Calculated properties

[PBEsol on HSE06 geometries] 4H-SiC [P6₃mc, No. 186], Ag_Si, 4H polytype, charge 0, spin 3/2, on the hexagonal site of Si, about C3v symmetry, nucleus: Si with 4 C at 1.88 to 1.89 Å, 6.18 Å from the atom with the most spin, mean of 3 alike (remark: the isotropic part lacks core polarization): isotropic part of the ²⁹Si hyperfine tensor = -0.75 MHz, anisotropic ²⁹Si hyperfine constant b (A∥ = a + 2b) = -0.32 MHz